DFT results

A surface Ru atom (bonded to 9 Ru, and to O of the adsorbate; 0.1 Å above the adsorbate-free surface's top heavy atom; one of 2 alike) beside the adsorbed product of the step MoO2Cl2 → MoO2Cl* + Cl* on bare Ru(0001) surface (0.99 nm⁻² coverage) was studied in r2SCAN+rVV10 (remark: the product may have lower forms), where its shortest bond length Ru-Ru equals 2.58 Å, its longest bond length Ru-Ru equals 2.82 Å and its bond length Ru-O (to the adsorbate) equals 2.06 Å.